Calculated properties

SevenNet-l3i5 (machine-learned potential) run on hexagonal HfTiSbP [P-6m2], P3m1 ordered phase, 5% dissimilar pairs finished: VRH shear modulus G = 45.78 GPa, VRH Young's modulus = 121.4 GPa, highest Γ-point phonon frequency of the simulation cell = 385.5 cm⁻¹, total energy with respect to the P63mc-ordered phase = 1.390 meV atom⁻¹